CsSr₂PaS₅ (space group Immm) was studied in r2SCAN+rVV10, where its effective mass of electrons equals 4.80 m0.

C₅H₅N₂NaO₄ (space group P-1) was studied in r2SCAN+rVV10, where its effective hole mass for density of states calculations equals 4.3 m0, its valence band effective density of states Nv at 300 K equals 2.2e+20 per cm³ and its energy separation between the two highest valence bands equals 0.06 eV.

Within r2SCAN shifted to the HSE06 gap, LiTiF₅ (space group Immm) is found to have an a-axis refractive index at 589 nm of 1.47, a refractive index nb at 589 nm of 1.59 and a real part of the refractive index for E ∥ c at 589 nm of 1.58.

Within r2SCAN+rVV10, BaTaNbS₆ (space group P3) is found to have a calculated SOC-corrected minimum direct gap of 1.42 eV.

Within DFT-r2SCAN, Y₃Fe₂Al₄ (space group P-1) is found to have an E_f of -0.37 eV atom⁻¹.

Within DFT-r2SCAN, CaMg9Ni3 (space group C2/m) is found to have a plasma frequency of 4.38 eV, an RMS Fermi velocity of 5.60 ×10⁵ m/s, a resistivity–mean free path product (ρλ) of 15.3 ×10⁻¹⁶ Ω m², a minimum plasma energy ħω_p of 3.92 eV, a largest principal value of ωp of 5.02 eV and a ρλ along the most favorable axis of 12.5 ×10⁻¹⁶ Ω m².

Ta2FeCo3 (space group R-3m) was studied in DFT-r2SCAN, where its logarithmic derivative of the magnetic moment with respect to volume equals 1.84 and its bulk modulus under hydrostatic loading equals 204 GPa.

LiSrP (space group P6₃/mmc) was studied in DFT-r2SCAN, where its electric field gradient (EFG) Vzz at lithium nuclei equals 0.36 ×10²¹ V/m², its EFG asymmetry (Li) equals 0.00, its Li quadrupolar coupling constant CQ (absolute value) equals 0.350 MHz, its highest Li NQR frequency equals 0.175 MHz, its electric field gradient (EFG) Vzz at strontium nuclei equals -1.65 ×10²¹ V/m² and its EFG asymmetry (Sr) equals 0.00.

MnCuAu₂ (space group P4/mmm) was studied in DFT-r2SCAN (remark: metallic, and in good metals electrons carry most of the heat), where its Pugh ratio (K/G) equals 4.44, its longitudinal elastic wave velocity (vl) equals 3.62 km/s, its S-wave velocity VS equals 1.50 km/s, its Debye velocity equals 1.70 km/s, its Debye characteristic temperature equals 203 K and its lower limit of lattice thermal conductivity equals 0.59 W m⁻¹ K⁻¹.

Within DFT-r2SCAN, Ca₂CuO₂Br (space group R-3m) is found to have an electric field gradient (EFG) Vzz at calcium nuclei of 5.07 ×10²¹ V/m², an EFG asymmetry (Ca) of 0.00, a Ca quadrupolar coupling constant CQ (absolute value) of 5.00 MHz, a highest Ca NQR frequency of 1.07 MHz, an electric field gradient (EFG) Vzz at copper nuclei of -9.87 ×10²¹ V/m² and an EFG asymmetry (Cu) of 0.00.

Ta₂Si (space group Pnma) was studied in DFT-r2SCAN, where its reflectivity (450 nm) equals 50 %, its reflectivity (550 nm) equals 53 %, its reflectivity (633 nm) equals 54 % and its reflectivity (650 nm) equals 54 %.

Within DFT-r2SCAN, Y₉Pt₁₃ (space group C2/m) is found to have a calculated E_gap of 0.00 eV.